First-principles data

[r²SCAN-D4//ωB97X-D3(BJ)] the reactant complex of the gas-phase oxidative addition IrCp + CH3OH → IrH(CH3O)Cp, triplet (remark: not checked against measurements; strong spin-orbit coupling is left out): H(298 K) − ΣH(free reactants, 298 K) = -110.5 kJ/mol
[PBE0-D3(BJ)//ωB97X-D3(BJ)] intermediate of the gas-phase abstraction IrF6 + GeH3 → IrF5 + GeH3F, triplet, with both the old and the new bonds, off the path (remark: not checked against measurements; strong spin-orbit coupling is left out): H(298 K) − ΣH(free reactants, 298 K) = -322.8 kJ/mol
[PW6B95-D3(BJ)//ωB97X-D3(BJ)] protonolysis intermediate (Ta(OH)3Br2 + H2O → Ta(OH)4Br + HBr, gas phase), singlet state, with the old H-O and the new Ta-O as its only reacting bonds (remark: not checked against measurements): H(298 K) − ΣH(free reactants, 298 K) = -10.1 kJ/mol
[PW6B95-D3(BJ)//ωB97X-D3(BJ)] the product complex of the gas-phase protolysis NiCl2 + HBr → NiBrCl + HCl, triplet (remark: not checked against measurements): H(298 K) − ΣH(free reactants, 298 K) = -47.1 kJ/mol
[PW6B95-D3(BJ)//ωB97X-D3(BJ)] post-reaction complex of the gas-phase protolysis Hf(CH3O)4 + PH3 → Hf(CH3O)3(PH2) + CH3OH, singlet state (remark: not checked against measurements): H(298 K) − ΣH(free reactants, 298 K) = 58.9 kJ/mol
[PBE0-D3(BJ)//ωB97X-D3(BJ)] intermediate formed when MoH(O)2Br undergoes gas-phase ligand exchange with BH3 to yield MoH2(O)2 and BH2Br, singlet, whose only reacting bonds are the old Mo-Br and the new Mo-H, off the path (remark: not checked against measurements): H(298 K) − ΣH(free reactants, 298 K) = -163.0 kJ/mol
[PBE0-D3(BJ)//ωB97X-D3(BJ)] the reactant complex of the gas-phase abstraction Ru(CH2CHCHCH2)(PhEt) + O → Ru(cyclo[C(CHCH3)CHCHCHCHCH])(CH2CHCHCH2) + OH, triplet; PhEt: ethylbenzene (remark: not checked against measurements): H(298 K) − ΣH(free reactants, 298 K) = -211.0 kJ/mol
[PW6B95-D3(BJ)//ωB97X-D3(BJ)] the reactant complex of the gas-phase ligand exchange WH2(O)Cl2 + AlH3 → WH3(O)Cl + AlH2Cl, singlet (remark: not checked against measurements): H(298 K) − ΣH(free reactants, 298 K) = -133.9 kJ/mol
[r²SCAN-D4//ωB97X-D3(BJ)] precursor complex for gas-phase protolysis, VOCl3 + HN(CH3)2 → VO(N(CH3)2)Cl2 + HCl, singlet state (remark: not checked against measurements): H(298 K) − ΣH(free reactants, 298 K) = -76.9 kJ/mol
[PW6B95-D3(BJ)//ωB97X-D3(BJ)] product complex of the gas-phase ligand exchange Ni(CH2CHCH2)Cp + SiCl4 → NiCpCl + SiCl3CH2CHCH2, singlet state (remark: not checked against measurements): H(298 K) − ΣH(free reactants, 298 K) = -28.3 kJ/mol
[ωB97M-V//ωB97X-D3(BJ)] product complex of the gas-phase ligand exchange Hf(N(CH3)2)4 + Al(CH3)3 → Hf(N(CH3)2)3(CH3) + Al(N(CH3)2)(CH3)2, singlet state (remark: not checked against measurements): H(298 K) − ΣH(free reactants, 298 K) = -166.5 kJ/mol
[r²SCAN-D4//ωB97X-D3(BJ)] gas-phase complex formed between Al(CH3)2Cl and CH3CH(CH3)OH before protolysis releases CH4 and leaves Al(CH3CH(CH3)O)(CH3)Cl, singlet state (remark: not checked against measurements): H(298 K) − ΣH(free reactants, 298 K) = -104.5 kJ/mol
[r²SCAN-D4//ωB97X-D3(BJ)] post-reaction complex of the gas-phase protolysis RhCl3 + HBr → RhBrCl2 + HCl, singlet state (remark: not checked against measurements; a ground state's spin is unsure): H(298 K) − ΣH(free reactants, 298 K) = -71.9 kJ/mol
[PW6B95-D3(BJ)//ωB97X-D3(BJ)] product complex of the gas-phase reaction Hf(CH3O)(MeCp)2(CH3) + SiH(NH2)3 → HfH(CH3O)(MeCp)(CH3) + Si(NH2)3(cyclo[C(CH3)CHCHCHCH]), singlet; second reactant: a molecular model of a hydride on nitride; surface modeled: silicon nitride (remark: not checked against measurements): H(298 K) − ΣH(free reactants, 298 K) = 83.4 kJ/mol
[r²SCAN-D4//ωB97X-D3(BJ)] prereaction complex for the ligand exchange SiHCl2CH3(g) + Al(CH3)3(g) → SiCl2(CH3)2(g) + AlH(CH3)2(g), singlet state (remark: not checked against measurements): H(298 K) − ΣH(free reactants, 298 K) = -26.1 kJ/mol
[ωB97M-V//ωB97X-D3(BJ)] the product complex of the gas-phase ligand exchange Pt(MeCp)(CH3)3 + Al(C2H5)3 → Pt(C2H5)(MeCp)(CH3)2 + Al(C2H5)2(CH3), singlet (remark: not checked against measurements): H(298 K) − ΣH(free reactants, 298 K) = -39.6 kJ/mol
[ωB97M-V//ωB97X-D3(BJ)] product complex of the gas-phase ligand exchange Cu(acac)2 + Al(CH3)3 → Cu(acac)(CH3) + Al(acac)(CH3)2, doublet; acac: acetylacetonate (remark: not checked against measurements): H(298 K) − ΣH(free reactants, 298 K) = -148.0 kJ/mol
[PBE0-D3(BJ)//ωB97X-D3(BJ)] pre-reaction complex of the gas-phase protolysis RuCl2(CO)3 + HCOOH → Ru(HCOO)Cl(CO)3 + HCl, singlet state (remark: not checked against measurements): H(298 K) − ΣH(free reactants, 298 K) = -128.6 kJ/mol
[r²SCAN-D4//ωB97X-D3(BJ)] entrance-channel complex of the gas-phase Ta(CH3)3Cl2 + NH2 → Ta(CH2)(CH3)2Cl2 + NH3 abstraction, multiplicity = 2 (remark: not checked against measurements): H(298 K) − ΣH(free reactants, 298 K) = -111.9 kJ/mol
[ωB97M-V//ωB97X-D3(BJ)] an intermediate of the gas-phase ligand exchange Cu(acac)2 + Al(C2H5)3 → Cu(C2H5)(acac) + Al(C2H5)2(acac), doublet, with both the old and the new bonds; acac: acetylacetonate (remark: not checked against measurements): H(298 K) − ΣH(free reactants, 298 K) = -92.2 kJ/mol
[r²SCAN-D4//ωB97X-D3(BJ)] the product complex of the gas-phase abstraction HfF4 + SiCl3 → HfF3 + SiCl3F, doublet (remark: not checked against measurements; strong spin-orbit coupling is left out): H(298 K) − ΣH(free reactants, 298 K) = -30.7 kJ/mol
[PW6B95-D3(BJ)//ωB97X-D3(BJ)] pre-reaction complex of the gas-phase protolysis Ga(C2H5)3 + CH3CH2OH → Ga(CH3CH2O)(C2H5)2 + C2H6, singlet state (remark: not checked against measurements): H(298 K) − ΣH(free reactants, 298 K) = -50.1 kJ/mol
[PBE0-D3(BJ)//ωB97X-D3(BJ)] reactant complex of the gas-phase ligand exchange Hf(N(CH3)2)3Cp + Al(CH3)3 → Hf(N(CH3)2)2(CH3)Cp + Al(N(CH3)2)(CH3)2, singlet state (remark: not checked against measurements): H(298 K) − ΣH(free reactants, 298 K) = -94.2 kJ/mol
[r²SCAN-D4//ωB97X-D3(BJ)] an intermediate of the gas-phase ligand exchange Rh(hfac)(CO)2 + AlH(CH3)2 → RhH(CO)2 + Al(hfac)(CH3)2, singlet, with both the old and the new bonds; hfac: hexafluoroacetylacetonate (remark: not checked against measurements): H(298 K) − ΣH(free reactants, 298 K) = -137.2 kJ/mol